First-principles data

## BaSiTe$_3$ [C2/m]
GLLB-SC results
electron effective mass: 0.76 m0

## CsKAs$_2$O$_4$ [C2]
DFT-PBEsol results
remark: doubtful
electron effective mass: 0.95 m0